According to RPBE//r2SCAN+rVV10, the reaction H(g) + SiH2Cl* → SiH2* + HCl(g) (abstraction by a radical) at a surface Si atom on 3C-SiC(001)-2×1, otherwise covered with H (with an H-terminated Si neighbour, 1.52 nm² supercell) (remark: not checked against measurements) has an adsorption energy prior to reaction, negative for binding of 0.10 eV, a reaction energy from separated reactants to separated products of -0.20 eV, a product-complex energy relative to the separated reactants (products adsorbed, not yet desorbed) of -0.13 eV and a desorption energy E_des (gaseous product) of -0.08 eV.

According to rev-vdW-DF2//r2SCAN+rVV10, the ligand transfer F* + AlCl(CH3)2 → CH3* + AlFCl(CH3), which hands CH3 to a top Al atom (originally bonded to 5 F) on α-AlF3(11-20) (1.39 nm² cell) (remark: not checked against measurements) has a pre-reaction adsorption energy, negative for a bound state of -2.00 eV, a reaction energy from the separated reactants to the separated products of -0.18 eV, a final-state energy before desorption, relative to the separated reactants of -2.19 eV and a desorption energy of the product molecule of 2.02 eV.

According to rev-vdW-DF2//r2SCAN+rVV10, the reaction Si(SiH3)4(g) → Si(SiH3)3* + SiH3* (dissociative adsorption; Si(SiH3)3 goes to the Ge adatom and SiH3 to the Ge rest atom) at an adatom and the nearest rest atom (bare Ge and bare Ge) on clean (111) surface of germanium in its 2×2 adatom reconstruction (1.66 nm² simulation cell) (remark: not checked against measurements) has an adsorption energy prior to reaction, negative for binding of -0.56 eV and a ΔE_rxn from the separated reactants to the product of -1.28 eV.

At the r2SCAN+rVV10 level, the reaction O-H* + Ti(NMe2)4 → O-Ti(NMe2)3* + HNMe2 (first ligand exchange) on hydroxylated monoclinic ZrO2(001), with 7.5 bridging OH per nm² (computational cell spanning 1.07 nm^2) (remark: not checked against measurements; crowded by its periodic images) shows an adsorption energy prior to reaction (negative values indicate binding) of -1.54 eV.

According to HSE06-D3(BJ)//r2SCAN+rVV10 with a ωB97M-V cluster correction, the reaction N-H* + Mg(EtCp)2 → N-Mg(EtCp)* + EtCpH (first ligand exchange) on (0001) surface of β-Si3N4 covered with NH2 (6.0 nm⁻²) and NH (6.0 nm⁻²) (computational cell spanning 1.50 nm^2) (remark: not checked against measurements; a ligand has slipped in that state) has an adsorption energy prior to reaction (negative values indicate binding) of -0.88 eV.

At the rev-vdW-DF2//r2SCAN+rVV10 level, the reaction Sb(CH3)3(g) → Sb(CH3)2* + CH3* (dissociative adsorption; Sb(CH3)2 goes to the P atom and CH3 to the In atom) at two bonded surface atoms (bare In and bare P) on bare InP(110) (computational cell spanning 1.47 nm^2) (remark: not checked against measurements) shows an adsorption energy prior to reaction (negative values indicate binding) of -0.98 eV and a ΔE_rxn (separated reactants → product) of -1.14 eV.

According to r2SCAN+rVV10, the reaction Si-H* + SiH3Me → Si-SiH2Me* + H2 (ligand exchange on a hydrogen-ended surface) on hydrogen-passivated Si(100)-2×1 surface with one H bonded to each dimer Si atom (computational cell spanning 1.18 nm^2) (remark: not checked against measurements) has an adsorption energy prior to reaction (negative values indicate binding) of -0.22 eV and a reaction energy from separated reactants to separated products of -0.19 eV.

According to RPBE//r2SCAN+rVV10, the ligand transfer O* + PCl3 → O-PCl2* + Cl*, which hands Cl to a top Mg atom (originally bonded to 5 O) on clean (100) surface of MgO (in-plane supercell area: 1.41 nm2) (remark: not checked against measurements) has a pre-reaction adsorption energy, negative for a bound state of -0.45 eV and a ΔE from the separated reactants to the product of 0.00 eV.

At the r2SCAN+rVV10 level, the reaction O-ZnMe* + H → O-Zn* + CH4 (ligand's removal by a hydrogen atom; following O-H* + ZnMe2 → O-ZnMe* + CH4; the grafted Zn is bonded to one O of the surface) on α-cristobalite SiO2(101) with 4.9 single silanols per nm² (1.63 nm² cell) (remark: not checked against measurements) shows an adsorption energy prior to reaction, negative for binding of -0.03 eV, a reaction energy from separated reactants to separated products of -1.47 eV, a product-complex energy relative to the separated reactants (products adsorbed, not yet desorbed) of -1.62 eV and a desorption energy E_des (gaseous product) of 0.15 eV.

According to rev-vdW-DF2//r2SCAN+rVV10, the reaction O-AlEt2* + OH → O-AlEt(OH)* + Et (ligand's substitution by a radical; following O-H* + AlEt3 → O-AlEt2* + C2H6; the grafted Al is bonded to one O and one OH of the surface) on hydroxylated alpha-Al2O3 (0001) surface with 15.3 bridging OH groups per square nanometre (1.37 nm² simulation cell) (remark: not checked against measurements; an electron probably moves on adsorption; the surface has already gained unpaired spins) has an adsorption energy prior to reaction, negative for binding of -2.27 eV.

At the RPBE//r2SCAN+rVV10 level, the reaction AlCl3(g) + NH2* → NH(AlCl2)* + HCl(g) (exchange with a surface group; the two bonds swap partners) at a surface Al atom on otherwise clean AlN(10-10) (a neighbouring N bears H, 1.23 nm² cell) (remark: not checked against measurements) shows an adsorption energy prior to reaction (negative values indicate binding) of -2.14 eV and a reaction energy from separated reactants to separated products of -0.91 eV.

According to RPBE//r2SCAN+rVV10, the reaction Ta(NMe2)5 → Ta(NMe2)4* + NMe2* (dissociative adsorption) on bare Al(111) (1.10 nm² cell) (remark: not checked against measurements) has an adsorption energy prior to reaction, negative for binding of 0.33 eV and a best-site reaction energy, separated reactants to product (best of the sites found) of 0.97 eV.

According to ωB97M-V//r2SCAN+rVV10 with a CCSD(T) cluster correction, the reaction C2H4(g) → C2H4* (addition to dangling bonds; one C atom bonds to the bare site) at a bare C atom on otherwise H-covered diamond(110) (a neighbouring C bears H, 1.07 nm² cell) (remark: not checked against measurements) has an adsorption energy prior to reaction, negative for binding of -0.25 eV and a ΔE_rxn from the separated reactants to the product of -0.11 eV.

According to rev-vdW-DF2//r2SCAN+rVV10, the etch step PF3(g) → F (on 2 Hf) + PF2 (on 1 Hf and 1 O), with the surface's Hf-O parted (PF3 breaking its P-F bond) on clean (001) facet of m-HfO2 (in-plane supercell area: 1.06 nm2) (remark: not checked against measurements; the surface is metastable, as it has a lower form) has a pre-reaction adsorption energy, negative for a bound state of -0.65 eV and a ΔE from the separated reactants to the product of -2.78 eV.

At the ωB97M-V//r2SCAN+rVV10 level, the reaction N2H4(g) + H* → N2H3* + H2(g) (exchange with a surface group; the molecule's H atom bonds to the surface group's H atom, and the rest of the molecule stays on the surface) at a surface In atom on H-covered (0001) surface of InN (fractional H surface coverage 0.75, slab supercell with 1.30 nm² surface area per side) (remark: not checked against measurements; other bonds change too) shows an adsorption energy prior to reaction, negative for binding of -2.00 eV, a reaction energy from separated reactants to separated products of -1.00 eV, a product-complex energy relative to the separated reactants (products adsorbed, not yet desorbed) of -1.10 eV and a desorption energy E_des (gaseous product) of 0.10 eV.

According to rev-vdW-DF2//r2SCAN+rVV10, the ligand transfer F* + BF2Cl → Cl* + BF3, which hands Cl to a top Li atom (originally bonded to 5 F) on LiF(100) (1.18 nm² cell) (remark: not checked against measurements) has a pre-reaction adsorption energy, negative for a bound state of -0.75 eV, a final-state energy before desorption, relative to the separated reactants of 0.51 eV and a ΔE_r between separated reactants and separated products, surface in its lowest-lying structure found of -0.23 eV.